First-principles data

Task: estimate the r²SCAN result for La4As2SSe2 (C2/m, no. 12) (uniaxial strain ε = +1% along [010]).
Answer: longest distance from S to its first shell of neighbours 2.852 Å and mean transverse strain -0.170 %

Task: estimate the r2SCAN+D3(BJ) result for As4SO7 (P-1, no. 2).
Answer: longest distance from S to its first shell of neighbours 2.018 Å

Q: What does r2SCAN+D3(BJ) give for C6H4S4 (P2_1/c, no. 14) (under 3 GPa)?
A: The longest distance from S to its first shell of neighbours is 1.745 Å and the change in volume is -13.34 %.

Task: estimate the r²SCAN result for Zn2Ag3CuSi2S8 (P1, no. 1).
Answer: longest distance from S to its first shell of neighbours 2.570 Å

Task: estimate the HSE result for ZnNaCsS2 (C2/c, no. 15) (uniaxial strain ε = -3% along [100]).
Answer: longest distance from S to its first shell of neighbours 2.414 Å and mean transverse strain 1.173 %

Task: estimate the rVV10 result for C34H22S4 (C2/m, no. 12) (under 0.5 GPa).
Answer: longest distance from S to its first shell of neighbours 1.765 Å and change in volume -3.906 %

Q: What does HSE give for MgBeZn4S6 (Cm) (-1% uniaxial strain along [100])?
A: The longest distance from S to its first shell of neighbours is 2.441 Å and the mean transverse strain is 0.294 %.

Q: What does HSE give for wurtzite-stannite Cu2CdGeS4 (Pmn21) (+1.6% uniaxial strain along [001])?
A: The longest distance from S to its first shell of neighbours is 2.565 Å and the mean transverse strain is -0.374 %.

Q: What does rVV10 give for C26H12S8 (P-1) (at 2 GPa)?
A: The longest distance from S to its first shell of neighbours is 1.769 Å and the change in volume is -9.680 %.

Q: What does r²SCAN give for TaAuS3 (Cmcm, no. 63)?
A: The longest distance from S to its first shell of neighbours is 2.705 Å.

Q: What does r2SCAN+D3(BJ) give for cyclododecasulfur (S) (under 4.5 GPa)?
A: The longest distance from S to its first shell of neighbours is 2.043 Å and the change in volume is -18.53 %.

Q: What does r²SCAN give for SnZnCu2S4 (Ama2, no. 40) (uniaxial strain ε = +1.6% along [100])?
A: The longest distance from S to its first shell of neighbours is 2.527 Å and the mean transverse strain is -0.563 %.

Q: What does r²SCAN give for GaIn2S (Cmcm, no. 63) (ε_biax = -1% in the (010) plane)?
A: The longest distance from S to its first shell of neighbours is 2.877 Å and the strain normal to the (010) plane is 0.500 %.

Task: estimate the GGA-PBEsol result for SnCoCu2S4 (Fmm2, no. 42) (uniaxial strain ε = -3% along [010]).
Answer: longest distance from S to its first shell of neighbours 2.472 Å and mean transverse strain 1.030 %

Task: estimate the HSE result for Pt8SeS7 (P1, no. 1) (uniaxial strain ε = +0.8% along [010]).
Answer: longest distance from S to its first shell of neighbours 2.373 Å and mean transverse strain -0.268 %

Q: What does HSE give for HgCd4S4Te (Cm, no. 8) (ε_biax = -1.6% in the (001) plane)?
A: The longest distance from S to its first shell of neighbours is 2.569 Å and the strain normal to the (001) plane is 1.964 %.

Q: What does HSE06+D3 give for CS2 (Pnma, no. 62) (under 0.5 GPa)?
A: The longest distance from S to its first shell of neighbours is 1.541 Å and the change in volume is -9.827 %.

Q: What does HSE06+D3 give for C22H12S4 (P-1) (at 4 GPa)?
A: The longest distance from S to its first shell of neighbours is 1.732 Å and the change in volume is -16.91 %.

Q: What does r2SCAN+D3(BJ) give for C10H4Cl5NO2S (P-1, no. 2)?
A: The longest distance from S to its first shell of neighbours is 1.776 Å.

Task: estimate the HSE result for ZnMg4SSe4 (P1, no. 1) (uniaxial strain ε = -1% along [001]).
Answer: longest distance from S to its first shell of neighbours 2.463 Å and mean transverse strain 0.331 %

Q: What does r²SCAN give for Hg3CdZnS2Te3 (Pm, no. 6) (ε_biax = +0.5% in the (001) plane)?
A: The longest distance from S to its first shell of neighbours is 2.733 Å and the strain normal to the (001) plane is -0.378 %.

Q: What does r²SCAN give for Li2CuSbS4 (Pc) (+1% biaxial strain in the (001) plane)?
A: The longest distance from S to its first shell of neighbours is 2.482 Å and the strain normal to the (001) plane is -0.851 %.

Q: What does rVV10 give for C10H20N6NiO8S2 (P-1, no. 2)?
A: The longest distance from S to its first shell of neighbours is 1.735 Å.

Q: What does HSE give for TiCu2BaS4 (I222, no. 23)?
A: The longest distance from S to its first shell of neighbours is 2.268 Å.

Q: What does r2SCAN+D3(BJ) give for C2N4O4S3 (C2/c, no. 15) (under 4.5 GPa)?
A: The longest distance from S to its first shell of neighbours is 1.707 Å and the change in volume is -16.63 %.

Task: estimate the HSE06+D3 result for C4Br4S3 (P-1, no. 2) (under 2 GPa).
Answer: longest distance from S to its first shell of neighbours 1.722 Å and change in volume -16.29 %

Q: What does HSE give for KAuCdS2 (P2/c)?
A: The longest distance from S to its first shell of neighbours is 2.620 Å.

Q: What does GGA-PBEsol give for CuNpCsS3 (Cmcm, no. 63) (uniaxial strain ε = +1% along [010])?
A: The longest distance from S to its first shell of neighbours is 2.642 Å and the mean transverse strain is -0.153 %.

Q: What does GGA-PBEsol give for Pt3SSe3Te2 (Cm, no. 8) (ε_biax = +1% in the (001) plane)?
A: The longest distance from S to its first shell of neighbours is 2.446 Å and the strain normal to the (001) plane is -1.422 %.

Task: estimate the r2SCAN+D3(BJ) result for C18H12CuS12 (P-1) (-0.75% biaxial strain in the (010) plane).
Answer: longest distance from S to its first shell of neighbours 1.741 Å and strain normal to the (010) plane 0.566 %